Calculated properties

| formula | symmetry | case | theory | result | expt. |
|---|---|---|---|---|---|
| KRbCl<sub>2</sub> | P4/mmm, no. 123 | 1/1 SL | RPBE | G<sub>VRH</sub> 6.48 GPa; Hill-averaged Young's modulus 16.96 GPa; Poisson's ratio ν<sub>H</sub> in the Hill approximation 0.309; polycrystalline longitudinal sound velocity 3.078 km s⁻¹; S-wave velocity of the polycrystalline material 1.619 km s⁻¹; elastic-constant Debye temperature T<sub>D</sub> 168.3 K | K0.5Rb0.5Cl (alloy, rock salt, Fm-3m): shear modulus = 8.34 GPa (300 K, Hill average from single-crystal constants, resonance), Poisson's ratio = 0.288 (300 K, Hill average from single-crystal constants, resonance), longitudinal speed of sound = 3.393 km/s (300 K, Hill average from single-crystal constants, resonance), transverse speed of sound = 1.851 km/s (300 K, Hill average from single-crystal constants, resonance), Debye temperature = 191 K (300 K, from elastic constants, Hill average from single-crystal constants, resonance) |
| Au2CuIn | Pmmm | - | MACE-MPA-0 (machine-learned potential) | G<sub>VRH</sub> 17.03 GPa; Hill-averaged Young's modulus 48.47 GPa; Γ-point frequency of the computational cell's topmost phonon branch 146.2 1/cm; Poisson's ratio ν<sub>H</sub> in the Hill approximation 0.423; polycrystalline longitudinal sound velocity 3.067 km s⁻¹; S-wave velocity of the polycrystalline material 1.120 km s⁻¹ | - |
| Ni<sub>2</sub>SbAs | P-6m2, no. 187 | - | PET-OMat-S (machine-learned potential) | G<sub>VRH</sub> 37.25 GPa; Hill-averaged Young's modulus 101.0 GPa; C11 158.5 GPa; C12 89.16 GPa; C13 94.99 GPa; C33 173.9 GPa | - |
| Pb<sub>2</sub>CSi | R3m, no. 160 | - | PET-MAD-S 1.6 (machine-learned potential) | G<sub>VRH</sub> 26.71 GPa; Hill-averaged Young's modulus 69.23 GPa; C11 92.46 GPa; C12 35.36 GPa; C13 35.65 GPa; C33 112.9 GPa | - |
| Ga<sub>4</sub>InAlP<sub>6</sub> | P3m1, no. 156 | 1/1 SL | GFN1-xTB (tight binding) | G<sub>VRH</sub> 36.94 GPa; Hill-averaged Young's modulus 94.42 GPa; C11 124.6 GPa; C12 45.61 GPa; C13 39.46 GPa; C33 139.4 GPa | - |
| zincblende AlP | F-43m, no. 216 | - | PBEsol | G<sub>VRH</sub> 45.75 GPa; Hill-averaged Young's modulus 116.8 GPa; C11 128.0 GPa; C12 66.38 GPa; C44 59.66 GPa; Poisson's ratio ν<sub>H</sub> in the Hill approximation 0.276 | - |
| TiNbTa2Si8 | C222 | 1 + 1 superlattice | PET-OMAD-S (machine-learned potential) | G<sub>VRH</sub> 119.0 GPa; Hill-averaged Young's modulus 287.2 GPa | - |
| Sn<sub>2</sub>CuAu<sub>3</sub>Sb<sub>2</sub> | P2/m, no. 10 | 1/1 SL | PET-OMAD-S (machine-learned potential) | G<sub>VRH</sub> 23.02 GPa; Hill-averaged Young's modulus 63.59 GPa; Γ-point frequency of the computational cell's topmost phonon branch 186.6 1/cm; Poisson's ratio ν<sub>H</sub> in the Hill approximation 0.382; polycrystalline longitudinal sound velocity 3.332 km s⁻¹; S-wave velocity of the polycrystalline material 1.459 km s⁻¹ | - |
| Co3Ni | Imm2 | - | EAM (force field) | G<sub>VRH</sub> 68.84 GPa; Hill-averaged Young's modulus 183.4 GPa; Γ-point frequency of the computational cell's topmost phonon branch 319.8 1/cm; Poisson's ratio ν<sub>H</sub> in the Hill approximation 0.332; polycrystalline longitudinal sound velocity 5.575 km s⁻¹; S-wave velocity of the polycrystalline material 2.794 km s⁻¹ | - |
| CoNi<sub>6</sub>Mn | Amm2, no. 38 | - | MEAM (force field) | G<sub>VRH</sub> 82.42 GPa; Hill-averaged Young's modulus 215.5 GPa; Γ-point frequency of the computational cell's topmost phonon branch 314.3 1/cm; Poisson's ratio ν<sub>H</sub> in the Hill approximation 0.307; polycrystalline longitudinal sound velocity 5.834 km s⁻¹; S-wave velocity of the polycrystalline material 3.077 km s⁻¹ | - |
| InBAl<sub>2</sub>Sb<sub>2</sub>P<sub>2</sub> | Pmm2, no. 25 | - | MACE-MPA-0 (machine-learned potential) | G<sub>VRH</sub> 26.03 GPa; Hill-averaged Young's modulus 69.56 GPa | - |
| MgZnCd2Te4 | P-4m2 | 1 + 1 superlattice | PET-MAD-S 1.6 (machine-learned potential) | G<sub>VRH</sub> 15.26 GPa; Hill-averaged Young's modulus 40.55 GPa; C11 63.78 GPa; C12 20.47 GPa; C13 33.23 GPa; C33 53.84 GPa | - |
| Mg<sub>6</sub>SSe<sub>5</sub> | Cm, no. 8 | - | PET-OMat-S (machine-learned potential) | G<sub>VRH</sub> 15.37 GPa; Hill-averaged Young's modulus 41.47 GPa; Γ-point frequency of the computational cell's topmost phonon branch 306.8 1/cm; Poisson's ratio ν<sub>H</sub> in the Hill approximation 0.349; polycrystalline longitudinal sound velocity 4.691 km s⁻¹; S-wave velocity of the polycrystalline material 2.258 km s⁻¹ | - |
| HfV2TiSi8 | Amm2 | - | SevenNet-l3i5 (machine-learned potential) | G<sub>VRH</sub> 59.53 GPa; Hill-averaged Young's modulus 158.8 GPa; Γ-point frequency of the computational cell's topmost phonon branch 462.1 1/cm | - |
| GaInCu<sub>2</sub>O<sub>4</sub> | P-6m2, no. 187 | 2/2 SL | MACE-MPA-0 (machine-learned potential) | G<sub>VRH</sub> 44.06 GPa; Hill-averaged Young's modulus 118.6 GPa; Poisson's ratio ν<sub>H</sub> in the Hill approximation 0.346; polycrystalline longitudinal sound velocity 5.580 km s⁻¹; S-wave velocity of the polycrystalline material 2.705 km s⁻¹; elastic-constant Debye temperature T<sub>D</sub> 385.4 K | - |
| TlYAuAgO<sub>4</sub> | P3m1, no. 156 | 1/1 SL | SevenNet-0 (machine-learned potential) | G<sub>VRH</sub> 19.40 GPa; Hill-averaged Young's modulus 54.44 GPa; Γ-point frequency of the computational cell's topmost phonon branch 633.9 1/cm | - |
| Al<sub>2</sub>AsP | R3m, no. 160 | 1/1 SL | PBE+D3(BJ) | G<sub>VRH</sub> 43.50 GPa; Hill-averaged Young's modulus 110.6 GPa; Poisson's ratio ν<sub>H</sub> in the Hill approximation 0.271; empirically predicted hardness H<sub>V</sub> 6.568 GPa; polycrystalline longitudinal sound velocity 6.702 km s⁻¹; S-wave velocity of the polycrystalline material 3.756 km s⁻¹ | - |
| Zn<sub>2</sub>Hg<sub>2</sub>Se<sub>2</sub>TeS | P3m1, no. 156 | 1/1 SL | Stillinger-Weber (force field) | G<sub>VRH</sub> 24.31 GPa; Hill-averaged Young's modulus 65.09 GPa; C11 102.1 GPa; C12 52.89 GPa; C13 48.09 GPa; C33 103.5 GPa | - |
| Mg2CdAs2 | P-4m2 | - | MACE-MPA-0 (machine-learned potential) | G<sub>VRH</sub> 21.60 GPa; Hill-averaged Young's modulus 57.00 GPa; C11 87.87 GPa; C12 32.74 GPa; C13 35.73 GPa; C33 90.32 GPa | - |
| GaBNAs | P3m1, no. 156 | - | SevenNet-l3i5 (machine-learned potential) | G<sub>VRH</sub> 38.71 GPa; Hill-averaged Young's modulus 101.3 GPa; C11 137.4 GPa; C12 71.35 GPa; C13 48.21 GPa; C33 188.1 GPa | - |
| NiPdTe<sub>2</sub>Se<sub>2</sub> | P2/m, no. 10 | 1/1 SL | PET-OMat-S (machine-learned potential) | G<sub>VRH</sub> 23.05 GPa; Hill-averaged Young's modulus 60.34 GPa; Γ-point frequency of the computational cell's topmost phonon branch 240.6 1/cm | - |
| AlCuAg | I4mm, no. 107 | - | MACE-MPA-0 (machine-learned potential) | G<sub>VRH</sub> 22.49 GPa; Hill-averaged Young's modulus 62.69 GPa; C11 99.11 GPa; C12 96.22 GPa; C13 94.19 GPa; C33 128.7 GPa | - |
| SnPdTe<sub>2</sub> | P2<sub>1</sub>/m, no. 11 | - | PET-OMAD-S (machine-learned potential) | G<sub>VRH</sub> 13.93 GPa; Hill-averaged Young's modulus 37.19 GPa; Γ-point frequency of the computational cell's topmost phonon branch 206.6 1/cm | - |
| AlGaInAs<sub>3</sub> | Pm, no. 6 | 1/1 SL | PET-OMat-S (machine-learned potential) | G<sub>VRH</sub> 32.58 GPa; Hill-averaged Young's modulus 82.08 GPa | - |
| NbZrTa<sub>2</sub>Si<sub>3</sub>Ge | Pm, no. 6 | 1/1 SL | MACE-MPA-0 (machine-learned potential) | G<sub>VRH</sub> 65.04 GPa; Hill-averaged Young's modulus 169.6 GPa; Γ-point frequency of the computational cell's topmost phonon branch 336.0 1/cm; Poisson's ratio ν<sub>H</sub> in the Hill approximation 0.304; polycrystalline longitudinal sound velocity 5.153 km s⁻¹; S-wave velocity of the polycrystalline material 2.735 km s⁻¹ | - |
| Mn6ZnHgCN | P4/mmm | 2/2 superlattice | MACE-MPA-0 (machine-learned potential) | G<sub>VRH</sub> 75.16 GPa; Hill-averaged Young's modulus 189.0 GPa; C11 221.3 GPa; C12 82.54 GPa; C13 83.93 GPa; C33 224.5 GPa | - |
| Ni<sub>2</sub>PtPdCo<sub>2</sub> | P3m1, no. 156 | 1/1 SL | PET-OMat-S (machine-learned potential) | G<sub>VRH</sub> 89.55 GPa; Hill-averaged Young's modulus 233.0 GPa; C11 346.7 GPa; C12 140.8 GPa; C13 108.7 GPa; C33 346.7 GPa | - |
| Mg2TeSe | P4/nmm | 2 + 2 superlattice | SevenNet-l3i5 (machine-learned potential) | G<sub>VRH</sub> 24.60 GPa; Hill-averaged Young's modulus 62.16 GPa; Poisson's ratio ν<sub>H</sub> in the Hill approximation 0.263; polycrystalline longitudinal sound velocity 4.149 km s⁻¹; S-wave velocity of the polycrystalline material 2.352 km s⁻¹; elastic-constant Debye temperature T<sub>D</sub> 270.6 K | - |
| HfSiC<sub>2</sub> | P6<sub>3</sub>mc, no. 186 | - | MACE-MPA-0+D3(BJ) (machine-learned potential) | G<sub>VRH</sub> 18.80 GPa; Hill-averaged Young's modulus 54.38 GPa; C11 218.6 GPa; C12 143.4 GPa; C13 120.0 GPa; C33 321.0 GPa | - |
| SnZn<sub>2</sub>Ru<sub>4</sub>Ge | P4/mmm, no. 123 | 1/1 SL | PET-OMat-S (machine-learned potential) | G<sub>VRH</sub> 72.32 GPa; Hill-averaged Young's modulus 191.1 GPa; C11 268.1 GPa; C12 136.8 GPa; C13 135.3 GPa; C33 252.6 GPa | - |
| Bi<sub>3</sub>Th | Pm-3m, no. 221 | - | PET-OMat-S (machine-learned potential) | G<sub>VRH</sub> 15.03 GPa; Hill-averaged Young's modulus 41.57 GPa; C11 69.05 GPa; C12 53.96 GPa; C44 23.79 GPa; Γ-point frequency of the computational cell's topmost phonon branch 92.00 1/cm | - |
| NiPtCoFe | Pmmm, no. 47 | - | PET-OMat-S (machine-learned potential) | G<sub>VRH</sub> 96.53 GPa; Hill-averaged Young's modulus 245.3 GPa; Γ-point frequency of the computational cell's topmost phonon branch 239.5 1/cm; Poisson's ratio ν<sub>H</sub> in the Hill approximation 0.271; polycrystalline longitudinal sound velocity 4.988 km s⁻¹; S-wave velocity of the polycrystalline material 2.796 km s⁻¹ | - |